Calculated properties

[transition-state theory on optB88-vdW//r2SCAN+rVV10] clean TiN(100), HfCl4 adsorbed on a full inhibitor layer of bis(dimethylamino)dimethylsilane (bound by SiMe2(NMe2)2 → SiC4H12N* + C2H6N*; 1.1 per nm²), lateral cell area 1.78 nm², under 10 Pa of gas (remark: not checked against measurements; its electronic state is in doubt; with estimated vibrations): log10 of the equilibrium fractional coverage by the intact molecule, ignoring reactions (250 °C) = 0.0
[r2SCAN-D4//ωB97X-D3(BJ)] dissociative electron attachment to gas-phase SO2F2 yielding O⁻ and SOF2 (remark: not checked against measurements): thermochemical threshold energy at 0 K = 2.81 eV
[rev-vdW-DF2] CHC adlayer on the Mo(111) surface, cell cross-section 1.2 nm^2: work function (10.0 per nm²) = 4.33 eV, mean Bader charge per adsorbate (10.0 per nm²) = -1.09 e
[r2SCAN+rVV10] amorphous H12Si108 (a-Si:H, 10 at.% H), one CH4 molecule, at the limiting aperture of a single model cell, centered 1 Å from the closest atom of the undeformed glass, with a nearest contact of 2.10 Å from diffusant H to network Si (remark: not checked against measurements; a learned potential made the glass; bonds of the glass change; what the saddle joins is unconfirmed; the barrier is only a lower bound for its path; one of the path's saddles is unconfirmed, so the barrier may be too low; a lower path may be missing): barrier to permeation (highest point of the easiest path through the glass, relative to the free gas) = 4.84 eV, barrier to diffusion (highest point of the easiest path through the glass, relative to the lowest site) = 5.16 eV, zero-point correction to the barrier to permeation = -0.03 eV